{"formula": "GeBi2Te4", "case": "neutral antisite Bi on the Te sublattice (next to 3 Ge) in a sheet, +1% in-plane biaxial strain, 28-atom supercell, referenced to the pure elements", "xc": "GGA-PBEsol", "ΔE_f [eV]": 0.9}
{"formula": "trigonal ZnCuO2", "sg": "P3m1", "xc": "GGA-PBEsol", "lowest zone-center optical phonon frequency (negative if imaginary) [cm⁻¹]": 81.30}